Computed values

HSE06 run on AlIn2Mg3P3SSe2 (Pmc21, no. 26) (remark: or more) finished: maximum effective mass of holes over all directions with the HSE06 hybrid functional = 50 m₀
HSEsol run on AsPd6S (Pmc21, no. 26) finished: E_form = -0.4 eV atom⁻¹
EOM-CCSD run on ordered Ba0.75Sr0.25F2 (I4/mmm, no. 139) finished: average optical absorption energy of the F center from EOM-CCSD = 2.75 eV, position of the lowest-energy component of the F-center band from equation-of-motion CCSD = 2.45 eV, EOM-CCSD splitting of the F-centre absorption band = 0.58 eV
r2SCAN run on indium titanate (Pnma, no. 62) finished: volume = 12 Å³/atom
r2SCAN run on BaIrNi (Imma, no. 74), (011) surface plane finished: electron work function = 1.7 eV
r2SCAN run on CaLaN3 (Cmcm, no. 63), He interstitial (He_i) finished: binding energy of a single interstitial He atom = -1.42 eV, ΔV on adding one He atom = 8.4 Å³, net cell magnetic moment change ΔM for one added He atom = 0.00 Bohr magnetons
HSEsol run on In2Ga4Si3O15 (P21/m) finished: calculated minimum direct energy gap = 4.90 eV, calculated energy gap including spin-orbit interaction = 4.85 eV, theoretical density = 4.63 g/cm^3, energy relative to competing phases = 66 meV atom⁻¹
r2SCAN run on Ni13Si3 (Im-3m, no. 229), (110) surface plane finished: specific surface energy = 2.4 J/m²